{"compound": "tetragonal Nb7Ru", "space_group": "I4/mmm", "system": "neutral ruthenium vacancy, 32-atom cell, Nb-rich", "method": "DFT-HSE06", "remark": "doubtful: it includes the strain energy of another functional's geometry", "formation energy E_f [eV]": 3.3}
{"compound": "orthorhombic VOF2", "space_group": "Imm2", "method": "HSE06+D3", "net magnetization [Bohr magnetons per atom]": 0.2}
{"compound": "monoclinic LuHOS", "space_group": "P21/m", "method": "MS-PBEl", "V/N [A^3/atom]": 15}
{"compound": "monoclinic Sr2CaI6", "space_group": "C2/m", "system": "nanosheet, 1 layer", "method": "HISS", "calculated E_g [eV]": 5.6}
{"compound": "trigonal ordered InP0.5As0.375Sb0.125", "space_group": "P3m1", "system": "neutral indium on the arsenic site (site 1 of 3), 48-atom cell, from the pure elements", "method": "r2SCAN+D3(BJ)-ATM", "remark": "doubtful", "formation energy E_f [eV]": 2.3}
{"compound": "Zr3C2N", "system": "thin (10-10)-oriented layer, about 8 Å thick ({211} on the underlying cubic axes)", "method": "TM", "electronic density of states near the Fermi level (within about 0.2 eV) [states/eV per atom]": 0.606}
{"compound": "rhombohedral Sr3RuO6", "space_group": "R-3", "method": "PBEsol+DMFT", "largest paramagnetic-state d-shell local moment at long times [μ_B]": 2.051, "maximum short-time (τ = 0) d-shell moment [μ_B]": 2.444}
{"compound": "SnTe5", "space_group": "P2/m", "system": "(100) surface, 5.5 Å film", "method": "DFT-r2SCAN", "E_surf [J/m2]": 0.2}
{"compound": "CdHg3ZnTe5", "space_group": "R3m", "method": "PET-OMat-S (machine-learned potential)", "bulk modulus K [GPa]": 33}
{"compound": "cubic BaSi2", "space_group": "P4332", "experiment": "BaSi2 (phase not stated): band gap 1.3 eV (approximate value)", "method": "revPBE0", "calculated largest spacing between adjacent energy levels near the Fermi level [eV]": 0.881, "calculated HOMO-LUMO gap [eV]": 0.881}
{"compound": "monoclinic Ga7P2As2Sb3", "space_group": "Cm", "system": "neutral antimony vacancy (site 1 of 3), 42-atom cell", "method": "BLYP", "calculated HOMO-LUMO gap [eV]": 0.000}
{"compound": "monoclinic BaSr2Ag3O6", "space_group": "C2/m", "method": "DFT-HSE06", "bulk modulus K [GPa]": 97}
{"compound": "triclinic AgC2S2O6F6", "space_group": "P-1", "system": "nanosheet, 1 layer", "method": "r2SCAN+D3(BJ)", "work function φ [eV]": 7.1}
{"compound": "tetragonal CsCdCl2Br", "space_group": "P4/mmm", "system": "neutral cesium vacancy, 40-atom cell, from the pure elements", "method": "DFT-r2SCAN", "formation energy E_f [eV]": 5.9}
{"compound": "tetragonal ordered Mg0.4Cd0.2Zn0.4Se", "space_group": "I-4m2", "method": "DFT-r2SCAN", "a-axis lattice constant [Å]": 4.138, "cell parameter along the c axis [Å]": 29.55}
{"compound": "Ru3Pt4NiAl4", "space_group": "Cm", "system": "neutral Pt-on-Al antisite (next to 4 Pt and 3 Ru), 36-atom cell, from the pure elements", "method": "DFT-HSE06", "remark": "doubtful: it includes the strain energy of another functional's geometry", "formation energy E_f [eV]": 1.7}